Simulation summary

Task: estimate the HSE06, intrinsic part, bands filled at 300 K result for orthorhombic PdSe₂ in Pbca.
Answer: HSE06 SHC -1 ħ/e S/cm and unconventional spin Hall conductivity (HSE06, spin polarisation along the spin flow) 1 ħ/e S/cm